Simulation summary

Y replacing In in indium gallium zinc oxide in R3m (ordered structure, neutral defects at 1 × 10²⁰ cm⁻³, 300 K, RTA) was studied in PBEsol (partly with r2SCAN force constants) + T-matrix and Boltzmann transport (remark: the same calculation in r2SCAN missed its lab check; the real, disordered material conducts heat much less well), where its MFP below which phonons contribute 50% of the lattice thermal conductivity equals 150 nm.